First-principles data

We ran DFT (PBEsol) on an Y-for-Ti substitution in osbornite (TiN) (1-in-16 replacement) and found that its electronic density of states near the Fermi level (within about 0.4 eV) is 0.385 states/eV per atom.
We ran DFT (PBEsol) on HoH<sub>2</sub>O<sub>2</sub>Cl in P2<sub>1</sub>/m, no. 11 and found that its E<sub>f</sub> is -2.11 eV per atom.
When ScInZnSe3 in P21/m is calculated with DFT (r2SCAN), the electron effective mass is 0.74 m₀.
We ran PET-OMAD-S (machine-learned potential) on La2Ir2Ga3 in C2/m and found that its compression modulus is 103 GPa.
When a (100) slab of CaPt<sub>2</sub>AlSi in P4/nmm, no. 129 (t<sub>film</sub> = 4.1 Å) is calculated with N12 (remark: doubtful), the electronic density of states near the Fermi level (within about 0.2 eV) is 0.419 states/eV per atom.
When an As-for-Sb substitution (next to 2 Ga and 2 In) in InGa<sub>4</sub>P<sub>2</sub>Sb<sub>3</sub> in Cm, no. 8 (1-in-9 replacement) is calculated with DFT-LDA, the electronic density of states near the Fermi level (within about 0.4 eV) is 0.041 states/eV per atom.
When a (100) slab of CdZn<sub>4</sub>O<sub>5</sub> in I-4, no. 82 (t<sub>film</sub> = 7.3 Å) is calculated with hybrid DFT (HSE06), the computed energy band gap is 2.29 eV.
We ran TM on ScZrRh<sub>2</sub> in Fm-3m, no. 225 and found that its electronic density of states near the Fermi level (within about 0.2 eV) is 0.800 states/eV per atom and its average Fermi velocity is 4.073 10⁵ m/s.
When a neutral missing Bi atom (next to 4 Bi, 4 Ca and 4 Sn) in CaSn<sub>2</sub>Bi<sub>2</sub> in Cmcm, no. 63 (30-atom cell, chemical potentials of the pure elements) is calculated with DFT (r2SCAN), the defect formation enthalpy ΔH<sub>f</sub> is 0.76 eV.
We ran HISS on a (010) slab of Ag<sub>2</sub>MnCr<sub>2</sub>S<sub>6</sub> in C2/m, no. 12 (t<sub>film</sub> = 5.1 Å) and found that its magnetization M is 0.82 μB per atom.
We ran DFT-LDA on S substituting for As in In2AlAs2Sb in I-4m2 (1 in 10) (remark: doubtful: it includes the strain energy of another functional's geometry) and found that its substitution energy E<sub>sub</sub> is -0.37 eV.
We ran DFT (r2SCAN) on the (11-20) surface of NaCrSe2 in R3m (3.7 Å film) and found that its computed energy band gap is 0.00 eV.